- bare MgO(100), surface O atom (bonded to 5 Mg, and to Si of the adsorbate; 0.2 Å above the adsorbate-free surface's top heavy atom) beside intact adsorbed Si(OEt)4, coverage 0.71 per nm²: r2SCAN on r2SCAN+rVV10 geometries Bader atomic charge q(O) in the electronic ground state -1.68 e, final-state partial charge on O from Bader analysis, including the charge of the core hole -0.96 e
- hydroxylated monoclinic ZrO₂(-111) surface (4.5 bridging OH/nm²), surface O atom (bonded to 3 Zr, and to Hf of the adsorbate; 0.8 Å below the adsorbate-free surface's top heavy atom) beside intact adsorbed HfCp(NMe2)3, adsorbate coverage of 0.75 per nm²: r2SCAN on r2SCAN+rVV10 geometries (remark: partly dissociated, with a bond stretched by over 18%; at best metastable, as a reacted form is lower; a bond of the surface opens) Bader atomic charge q(O) in the electronic ground state -1.36 e, final-state partial charge on O from Bader analysis, including the charge of the core hole -0.84 e
- bare (010)-oriented β-Ga₂O₃ surface, surface O atom (bonded to 2 Ga, and to Al of the adsorbate; 0.2 Å below the adsorbate-free surface's top heavy atom; one of 2 alike) beside reacted AlMe2(OiPr) (split into C4H10AlO (on Ga and O) and CH3 (on Ga)), adsorbate coverage of 0.73 per nm²: r2SCAN on r2SCAN+rVV10 geometries (remark: the surface is metastable, as it has a lower form; other products may be lower) Bader atomic charge q(O) in the electronic ground state -1.41 e, final-state partial charge on O from Bader analysis, including the charge of the core hole -0.83 e, initial-state O 1s CLS range over like atoms (max − min) 0.05 eV
- cobalt disilicide (Fm-3m, #225), oxygen interstitial, most stable site, O next to 2 Si, host Co displaced off the lattice sites: r2SCAN meta-GGA partial charge on oxygen from Bader analysis -1.64 e, V_Bader(O) 12.4 Å3
- monoclinic hafnia (P2₁/c, #14), complex formed by a scandium-on-hafnium substitution and a scandium-on-hafnium substitution, charge 0, atom: O with 1 O at 1.49 Å, 1 Sc at 2.10 Å and 1 Hf at 2.23 Å, 2.1 Å from the defect: r2SCAN meta-GGA ground-state q_Bader(O) -0.71 e, change in O Bader charge relative to the perfect crystal 0.58 e
- HfZrO4 (Pc), La on Zr's site next to a vacancy of O, polar orthorhombic phase, Hf and Zr in alternate (001) planes, charge -3, on the O site with 2 Zr at 2.04 to 2.16 Å and 1 Hf at 2.13 Å: r2SCAN meta-GGA (remark: the vacancy's electrons may be shared out unevenly) Bader effective charge of an individual O atom at a distance of 2.4 Å from the defect center -1.32 e, Bader effective charge of an individual O atom at a distance of 2.6 Å from the defect center -1.33 e, Bader effective charge of an individual Zr atom at a distance of 2.7 Å from the defect center 1.87 e, q_Bader(O) averaged over 2 atoms 2.7 Å from the defect center -1.33 e, Bader effective charge of an individual Hf atom at a distance of 2.7 Å from the defect center 1.83 e, Bader effective charge of an individual O atom at a distance of 2.9 Å from the defect center -1.33 e
- sapphire (aluminum oxide), complex formed by a vacancy on the oxygen sublattice and a calcium-on-aluminum substitution, charge -1, atom: O with 3 Al at 1.79 to 1.91 Å and 1 Ca at 2.10 Å, 2.1 Å from the defect: r2SCAN meta-GGA (remark: the vacancy's electrons may be shared out unevenly) ground-state q_Bader(O) -1.62 e, change in O Bader charge relative to the perfect crystal 0.05 e
- an extra O atom in amorphous Ru50Zr50, in one cell, at the most stable site, with nearby atoms Zr 2.08, Zr 2.08, Zr 2.15, Zr 2.40, Zr 2.47 Å away: r2SCAN meta-GGA (remark: a learned potential made the glass) O net atomic charge (Bader partitioning) -1.43 e, partial atomic volume Ω_O (rough estimate) 6.1 Å3, largest single-atom displacement in the host matrix (species: Ru) 0.57 Å
- pristine bixbyite-type Y₂O₃(111), surface O atom (bonded to H and 3 Y; 0.2 Å above the adsorbate-free surface's top heavy atom) beside reacted HBr (split into Br (on Y) and H (on O)), adsorbate coverage of 0.52 per nm²: r2SCAN on r2SCAN+rVV10 geometries (remark: other products may be lower) Bader atomic charge q(O) in the electronic ground state -1.42 e, final-state partial charge on O from Bader analysis, including the charge of the core hole -0.86 e
- (101) face of alpha-cristobalite SiO₂ carrying 4.9 hydroxyls per square nanometre as single silanols, O atom (in C4H12NO3Si; bonded to 2 O) of the adsorbed product of the step O-SiH2(NEt2)* + O3 → O-SiH(NEt2)(OOOH)* (earlier: SiH2(NEt2)2 binds at O-H and loses NEt2 as HNEt2), adsorbate coverage of 0.61 per nm²: r2SCAN on r2SCAN+rVV10 geometries (remark: the product may have lower forms; less sure, as electrons probably drifted into a level that the hole pulls down) final-state partial charge on O from Bader analysis, including the charge of the core hole 0.03 e, Bader electrons gained by the adsorbate upon core-hole creation (overestimates the charge transfer) 0.14
- hexagonal La2O3 (P-3m1), Zr on La's site next to a vacancy of O, charge +3, on the O site with 4 La at 2.37 to 2.45 Å, atom: O with 1 Zr at 2.17 Å and 4 La at 2.65 to 2.83 Å, 2.2 Å from the defect: r2SCAN meta-GGA ground-state q_Bader(O) -1.41 e, change in O Bader charge relative to the perfect crystal 0.03 e
- fluorinated wurtzite-phase ZnO(10-10) carrying 11.9 F/nm², surface O atom (bonded to Zn, and to W of the adsorbate; 0.2 Å above the adsorbate-free surface's top heavy atom) beside reacted WF6 (split into F5W (on O and Zn) and F (on Zn)), adsorbate coverage of 0.75 per nm²: r2SCAN on r2SCAN+rVV10 geometries (remark: the surface is metastable, as it has a lower form; other products may be lower) Bader atomic charge q(O) in the electronic ground state -0.94 e